Q: What does G0W0@r2SCAN, before the exciton give for Sc3RhS6 (Fdd2)?
A: The calculated E_g (G0W0, no excitonic correction) is 2.39 eV.